Computed values

crystal	system	functional	remark	onset of the O K-edge absorption (where the cross-section reaches 0.25 Mb) [eV]	centroid of the O K-edge absorption (over 528 to 548 eV) [eV]	peak energy of the O K-edge absorption (1st of 3 peaks) [eV]	peak energy of the O K-edge absorption (2nd of 3 peaks) [eV]	peak energy of the O K-edge absorption (3rd of 3 peaks) [eV]
a-InGaZnO₄ obtained at a quenching rate of 270 K ps⁻¹	O atom (neighbours Ga at 1.82 Å (which has 5 O), Ga at 1.85 Å (4 O), In at 2.30 Å (6 O), In at 2.62 Å (6 O)), undefected host, quenched structure no. 2, broadening width 1 eV, energies corrected to reproduce the experimental peak in ZnO	r2SCAN with half a core hole	such values missed their lab check; a learned potential made the glass	532.78	539.00	534.8	537.0	538.9